Simulation summary

We ran DFT-LDA on Mg3N2 (P63/mmc) (-2.25% biaxial strain in the (0001) plane) and found that its strain energy is 13.03 meV per atom and its average in-plane stress (tensile positive) is -7.707 GPa.

When Mg$_{3}$SSe$_{2}$ (Immm) ((001) biaxial strain, ε$_{∥}$ = +2%, ε$_{⊥}$ = 0) is calculated with SOGGA11, the strain energy is 7.461 meV per atom and the average in-plane stress (tensile positive) is 3.112 GPa.